First-principles data

With DFT (r2SCAN), we obtain for ZrB2 (P6/mmm) (AlB2-type structure, in shear on (11-22) along [11-2-3], other stresses relaxed) (remark: past the first instability in r2SCAN) an interatomic distance of the B-B neighbours stretched most by the load at 21% strain in shear of 2.014 Å, an interatomic distance of the B-B neighbours stretched most by the load at 24.5% strain in shear of 2.055 Å, an interatomic distance of the B-B neighbours stretched most by the load at 28% strain in shear of 2.094 Å, an interatomic distance of the B-B neighbours stretched most by the load at 31.5% strain in shear of 2.136 Å, an interatomic distance of the B-B neighbours stretched most by the load at 35% strain in shear of 2.181 Å and an interatomic distance of the B-B neighbours stretched most by the load at 38.5% strain in shear of 2.228 Å.